Simulation summary

formula; symmetry; theory; result; expt.
Al5P3Se3; Pmm2, #25; r²SCAN; "electronic contribution to the dielectric constant 6.38; ionic part of the relative permittivity 2.47; refractive index (RI) 2.53; birefringence δ 0.003; below-gap reflectance 0.187; electronic dipole polarizability 38.0 Å³ per formula unit"; -
Au2O(SeO3)2; Pba2, #32; HSE; "electronic contribution to the dielectric constant 4.61; refractive index (RI) 2.15; birefringence δ 0.476; below-gap reflectance 0.133; electronic dipole polarizability 20.5 Å³ per formula unit"; -
BaSr(SeO3)2; R-3, #148; r²SCAN; "electronic contribution to the dielectric constant 3.02; ionic part of the relative permittivity 7.44; refractive index (RI) 1.74; birefringence δ 0.135; below-gap reflectance 0.072; electronic dipole polarizability 17.2 Å³ per formula unit"; -
Al2GeTe; I-42d; HSE; "electronic contribution to the dielectric constant 9.79; refractive index (RI) 3.13; birefringence δ 0.027; below-gap reflectance 0.266; electronic dipole polarizability 18.9 Å³ per formula unit"; -
Li2SrTa2O7; I4/mmm, #139; HSE; "electronic contribution to the dielectric constant 3.98; refractive index (RI) 2.00; birefringence δ 0.055; below-gap reflectance 0.110; electronic dipole polarizability 16.9 Å³ per formula unit"; -
HfO2; Pbcn, #60; r²SCAN; "electronic contribution to the dielectric constant 4.38; ionic part of the relative permittivity 17.2; refractive index (RI) 2.09; birefringence δ 0.072; below-gap reflectance 0.125; electronic dipole polarizability 4.65 Å³ per formula unit"; HfO2 (phase not stated): electronic permittivity = 4 (refractive index squared), refractive index = 1.95 (infrared)
Na3SiO3(OH)·H2O; P2_1/c, #14; HSE; "electronic contribution to the dielectric constant 2.27; refractive index (RI) 1.51; birefringence δ 0.037; below-gap reflectance 0.041; electronic dipole polarizability 8.83 Å³ per formula unit"; -
Sr2BiAuO6; C2/m; r²SCAN; "electronic contribution to the dielectric constant 4.95; ionic part of the relative permittivity 10.3; refractive index (RI) 2.23; birefringence δ 0.280; below-gap reflectance 0.144; electronic dipole polarizability 20.5 Å³ per formula unit"; -